Simulation summary

We ran DFT-r2SCAN on ordered Mg0.2Zn0.8O [I4/mmm] and found that its formation enthalpy is -1.82 eV per atom. We ran PET-OMat-S (machine-learned potential) on Hf2ZrW3N6 [P-6] and found that its formation enthalpy is -1.08 eV per atom. We ran DFT (LDA) on Hf2Zr4C3N3 [C2/m] and found that its formation enthalpy is -1.46 eV per atom. We ran PET-OMat-S+D3(BJ) (machine-learned potential) on WSSe [P-3m1] and found that its formation enthalpy is -0.75 eV per atom. When ordered CoTa1.5Nb1.5S6 [P321] is calculated with DFT-PBE (remark: doubtful: it includes the strain energy of another functional's geometry), the formation enthalpy is -1.00 eV per atom. When ordered In0.75Ga0.25N [C2/m] is calculated with DFT-PBE (remark: doubtful: it includes the strain energy of another functional's geometry), the formation enthalpy is 0.15 eV per atom. We ran SevenNet-0 (machine-learned potential) on Zn3CdSe4O12 [P-1] and found that its formation enthalpy is -1.05 eV per atom. We ran DFT-r2SCAN on Al2NP [R3m] (remark: doubtful: it includes the strain energy of another functional's geometry) and found that its formation enthalpy is -0.83 eV per atom. We ran DFT-PBEsol on ordered Cd0.4Hg0.6Se0.2Te0.8 [Imm2] and found that its formation enthalpy is -0.24 eV per atom. We ran DFT-r2SCAN on NiSi2 [Fm-3m] (remark: doubtful: it includes the strain energy of another functional's geometry) and found that its formation enthalpy is -0.34 eV per atom. Experiment gives it a formation enthalpy of -20.7 kcal/mol (CaF2 type). When Mg6SiGe2 [Immm] is calculated with DFT-PBE, the formation enthalpy is -0.23 eV per atom. When TaSiAs [P4/nmm] is calculated with PET-OMat-S (machine-learned potential), the formation enthalpy is -0.50 eV per atom. When TaVN2 [P-6m2] is calculated with DFT-PBE, the formation enthalpy is -1.11 eV per atom. We ran DFT-PBEsol on ordered AgI0.25Br0.75 [Pm-3m] and found that its formation enthalpy is -0.36 eV per atom. We ran PBE+D3(BJ) on Ni2PClBr2 [Pmm2] and found that its formation enthalpy is -0.36 eV per atom. When AuP2I [Pmma] is calculated with PET-OMat-S (machine-learned potential), the formation enthalpy is 0.08 eV per atom.